HSE06 on r2SCAN geometries gives Mo_Zn-doped Zn₂SnO₄ (P₄₁₂₂) at 12.5% site fraction, 3.1×10²¹ Mo/cm³ (uncharged dopants in a regular array, each next to 6 oxygen atoms, r2SCAN lattice as before doping, SOC ignored) (remark: not checked against measurements) a doping-induced conduction band edge shift (aligned at the host cores) of -0.290 eV, a band-unfolding weight of the CBM state of 97 % and a Mo character of the CBM of 2.1 %.